Calculated properties

When Hf–N bond cleavage in Hf(OH)3-NHHf(OH)3 (a cluster model of the oxidized hafnium nitride surface) by F⁻ in aqueous solution (microsolvated by 3 extra waters, 1 mol/L etchant, metal binds the entering ligand first) is calculated with ωB97M-V/SMD//B3LYP-D4 (remark: this method missed its lab check; includes the metal's uptake of water; the metal may hold too few waters; forms with a further bridge, which can be much lower, were left out), the relative electronic energy of TS2 (Hf-N scission, separated reactants as zero) is -220.1 kJ mol⁻¹.
When a single GaSe sheet on a polar monolayer Al2Se3 substrate of the α-In2Se3 structure type (1×1/1×1 stacking, polar layer strained to match, polarization pointing toward GaSe on its tetrahedral side) is calculated with HSE06 on r2SCAN+rVV10 geometries (remark: not checked against measurements), the VBM energy at 0.24 of the Γ→M path referenced to the vacuum level above is -5.215 eV, the projected weight of the highest-energy valence band state on layer 1 from the bottom is 100 %, the projected weight of the highest-energy valence band state on layer 2 from the bottom is 0.00 %, the CBM energy at the Γ point referenced to the top-surface vacuum level is -3.363 eV, the CBM weight on layer 1 from the bottom is 7 % and the CBM weight on layer 2 from the bottom is 93 %.